{"compound": "monoclinic CO4Sn", "space_group": "P2_1, no. 4", "method": "DFT-LDA", "effective mass of electrons [m_0]": 0.48}
{"compound": "cubic AlO3Sc", "space_group": "Pm-3m, no. 221", "method": "vdW-DF", "effective mass of electrons [m_0]": 0.67}
{"compound": "tetragonal Na2NbO6Ta", "space_group": "P4/mmm, no. 123", "method": "GGA-PBEsol", "remark": "doubtful", "effective mass of electrons [m_0]": 0.40}
{"compound": "monoclinic AlAs5Ga4", "space_group": "Cm, no. 8", "system": "under uniaxial strain of +2% in the [010] direction, other dimensions fixed", "method": "GGA-PBE", "remark": "doubtful: the gap is so narrow that the bands may be inverted", "effective mass of electrons [m_0]": 0.02}
{"compound": "MgCaO2", "space_group": "R-3m", "method": "WC", "remark": "doubtful", "effective mass of electrons [m_0]": 0.70}
{"compound": "colquiriite-type CaCrF6Li", "system": "+4.5% [1-100]/[0001] shear strain", "method": "GGA-PBEsol", "remark": "doubtful", "effective mass of electrons [m_0]": 6.48}
{"compound": "LaPb2TaO6", "space_group": "C2/m", "system": "-2.4% biaxial strain in the (001) plane", "method": "GGA-PBE", "effective mass of electrons [m_0]": 0.37}
{"compound": "Na3SbSeS3", "space_group": "R3m", "system": "-2.25% biaxial strain in the (0001) plane", "method": "PBE+D3", "remark": "doubtful", "effective mass of electrons [m_0]": 0.83}